Simulation summary

LaInSb2 (lanthanum indium antimonide) in No. 123 was studied in r2SCAN+rVV10, where its magnitude of the In quadrupole coupling constant equals 107 MHz, its position of the highest-frequency peak in the indium NQR spectrum equals 17.9 MHz, its EFG Vzz (Sb) equals 30.7 ×10²¹ V/m², its Sb-site field-gradient asymmetry parameter equals 0.04, its magnitude of the Sb quadrupole coupling constant equals 403 MHz and its position of the highest-frequency peak in the antimony NQR spectrum equals 121 MHz.
TiAlSb in I4/mmm was studied in r2SCAN meta-GGA, where its magnitude of the Al quadrupole coupling constant equals 3.91 MHz, its position of the highest-frequency peak in the aluminum NQR spectrum equals 1.17 MHz, its EFG Vzz (Sb) equals -12.2 ×10²¹ V/m², its Sb-site field-gradient asymmetry parameter equals 0.00, its magnitude of the Sb quadrupole coupling constant equals 160 MHz and its position of the highest-frequency peak in the antimony NQR spectrum equals 48.1 MHz.
Within r2SCAN+rVV10, Mn2ZrTe4 in C2/m is found to have a magnitude of the Zr quadrupole coupling constant of 14.0 MHz and a position of the highest-frequency peak in the zirconium NQR spectrum of 4.08 MHz.
MnPd4Sb (manganese palladium antimonide) in No. 12 was studied in r2SCAN meta-GGA, where its magnitude of the Sb quadrupole coupling constant equals 49.0 MHz and its position of the highest-frequency peak in the antimony NQR spectrum equals 14.3 MHz.
Within r2SCAN meta-GGA, Ta2NbFe8Ga intermetallic in No. 156 is found to have a magnitude of the Ga quadrupole coupling constant of 0.819 MHz and a position of the highest-frequency peak in the gallium NQR spectrum of 0.409 MHz.
Within r2SCAN+U, SrNiF5 in P212121 is found to have a magnitude of the Ni quadrupole coupling constant of 41.0 MHz and a position of the highest-frequency peak in the nickel NQR spectrum of 20.7 MHz.
C14H15NO2 in No. 41 was studied in r2SCAN+rVV10, where its magnitude of the N quadrupole coupling constant equals 5.50 MHz and its position of the highest-frequency peak in the nitrogen NQR spectrum equals 4.23 MHz.
CrPd6Cu2 in C2/m was studied in r2SCAN meta-GGA, where its magnitude of the Cu quadrupole coupling constant equals 4.99 MHz and its position of the highest-frequency peak in the copper NQR spectrum equals 2.53 MHz.
Au2GaAl in P21/c was studied in r2SCAN meta-GGA, where its magnitude of the Al quadrupole coupling constant equals 6.66 MHz and its position of the highest-frequency peak in the aluminum NQR spectrum equals 1.96 MHz.
K2Li2TiSe4 in I-42m was studied in r2SCAN+rVV10, where its magnitude of the Li quadrupole coupling constant equals 0.060 MHz, its position of the highest-frequency peak in the lithium NQR spectrum equals 0.032 MHz, its EFG Vzz (Ti) equals 0.53 ×10²¹ V/m², its Ti-site field-gradient asymmetry parameter equals 0.00, its magnitude of the Ti quadrupole coupling constant equals 3.18 MHz and its position of the highest-frequency peak in the titanium NQR spectrum equals 0.681 MHz.
LaCoGa3 in I4mm was studied in r2SCAN meta-GGA, where its magnitude of the Co quadrupole coupling constant equals 22.4 MHz and its position of the highest-frequency peak in the cobalt NQR spectrum equals 4.78 MHz.
Within r2SCAN meta-GGA, Ti6NiIn2 intermetallic in No. 189 is found to have a magnitude of the In quadrupole coupling constant of 309 MHz and a position of the highest-frequency peak in the indium NQR spectrum of 51.4 MHz.
Within r2SCAN meta-GGA, Ti2CoPdCu2Al2 in No. 115 is found to have a magnitude of the Co quadrupole coupling constant of 2.44 MHz, a position of the highest-frequency peak in the cobalt NQR spectrum of 0.506 MHz, an EFG Vzz (Pd) of -0.91 ×10²¹ V/m², a Pd-site field-gradient asymmetry parameter of 0.80, a magnitude of the Pd quadrupole coupling constant of 14.6 MHz and a position of the highest-frequency peak in the palladium NQR spectrum of 3.98 MHz.
Within r2SCAN meta-GGA, Ca4AlSn3 intermetallic in No. 140 is found to have a magnitude of the Al quadrupole coupling constant of 0.217 MHz and a position of the highest-frequency peak in the aluminum NQR spectrum of 0.065 MHz.
Within r2SCAN meta-GGA, MnCo2Zn in P4/mmm is found to have a magnitude of the Co quadrupole coupling constant of 25.9 MHz, a position of the highest-frequency peak in the cobalt NQR spectrum of 5.55 MHz, an EFG Vzz (Zn) of -1.56 ×10²¹ V/m², a Zn-site field-gradient asymmetry parameter of 0.00, a magnitude of the Zn quadrupole coupling constant of 4.60 MHz and a position of the highest-frequency peak in the zinc NQR spectrum of 1.38 MHz.
Within r2SCAN meta-GGA, SrAg3Al intermetallic in No. 63 is found to have a magnitude of the Al quadrupole coupling constant of 2.41 MHz and a position of the highest-frequency peak in the aluminum NQR spectrum of 0.664 MHz.
Sc4Bi2O (scandium bismuth oxide) in No. 139 was studied in r2SCAN meta-GGA, where its magnitude of the O quadrupole coupling constant equals 1.94 MHz and its position of the highest-frequency peak in the oxygen NQR spectrum equals 0.581 MHz.
Within r2SCAN+U, FrNiNbO2F4 in C2 is found to have a magnitude of the Nb quadrupole coupling constant of 106 MHz and a position of the highest-frequency peak in the niobium NQR spectrum of 16.9 MHz.
ScPdIn2 intermetallic in No. 63 was studied in r2SCAN meta-GGA, where its magnitude of the Pd quadrupole coupling constant equals 54.0 MHz, its position of the highest-frequency peak in the palladium NQR spectrum equals 15.3 MHz, its EFG Vzz (In) equals 7.02 ×10²¹ V/m², its In-site field-gradient asymmetry parameter equals 0.05, its magnitude of the In quadrupole coupling constant equals 131 MHz and its position of the highest-frequency peak in the indium NQR spectrum equals 21.8 MHz.
Within r2SCAN meta-GGA, Ca2Pd2ZnAl intermetallic in No. 72 is found to have a magnitude of the Pd quadrupole coupling constant of 11.3 MHz, a position of the highest-frequency peak in the palladium NQR spectrum of 3.10 MHz, an EFG Vzz (Zn) of 1.38 ×10²¹ V/m², a Zn-site field-gradient asymmetry parameter of 0.21, a magnitude of the Zn quadrupole coupling constant of 4.07 MHz and a position of the highest-frequency peak in the zinc NQR spectrum of 1.21 MHz.
CuInW2O8 in C2/c was studied in r2SCAN meta-GGA, where its magnitude of the In quadrupole coupling constant equals 84.6 MHz, its position of the highest-frequency peak in the indium NQR spectrum equals 13.9 MHz, its EFG Vzz (W) equals 16.7 ×10²¹ V/m² and its W-site field-gradient asymmetry parameter equals 0.42.
Ni2Al2Se5 (nickel aluminum selenide) in No. 164 was studied in r2SCAN+rVV10, where its magnitude of the Al quadrupole coupling constant equals 8.24 MHz and its position of the highest-frequency peak in the aluminum NQR spectrum equals 2.47 MHz.
Zr3Ti3SiAs2 in No. 189 was studied in r2SCAN meta-GGA, where its magnitude of the Ti quadrupole coupling constant equals 3.52 MHz, its position of the highest-frequency peak in the titanium NQR spectrum equals 0.723 MHz, its EFG Vzz (Si) equals -2.05 ×10²¹ V/m², its Si-site field-gradient asymmetry parameter equals 0.00, its EFG Vzz (As) equals -0.62 ×10²¹ V/m² and its As-site field-gradient asymmetry parameter equals 0.00.
Sc4Co3Ni intermetallic in No. 123 was studied in r2SCAN meta-GGA, where its magnitude of the Ni quadrupole coupling constant equals 3.46 MHz and its position of the highest-frequency peak in the nickel NQR spectrum equals 1.73 MHz.